Computed values

formula; space group; functional; result
BaSrCuGe3; Fmmm; DFT (r2SCAN); ρλ along the worst axis 141 ×10⁻¹⁶ Ω m²
Ga₁₂FeU₄; No. 229; DFT (r2SCAN); "mean Bader basin volume V_Bader of U 21.4 Å³; mean Bader basin volume V_Bader of Fe 14.0 Å³; mean Bader basin volume V_Bader of Ga 18.0 Å³"
RbAg2ReCl8; P-1; hybrid DFT (HSE06); calculated spin-resolved band gap (one channel) 2.85 eV
ZnMgLaCa; No. 99; DFT (r2SCAN); ⟨μ_spin(La)⟩ including induced moments 0.38 μ_B
Sc3Au5; P4/mmm; DFT (r2SCAN); density of states at the Fermi level with spin-orbit coupling 0.44 per eV per atom
CuCaAsO₄; No. 74; DFT (r2SCAN); calculated min. direct gap 1.81 eV
InPt₃Sc₂; No. 164; DFT (r2SCAN); "indium 5p occupation number per atom 2.4; indium 5p band centre (filled states only, Fermi level at zero) -3.82 eV"
BaSnB12; Fm-3m; DFT (r2SCAN); r2SCAN band gap without spin-orbit coupling 0.50 eV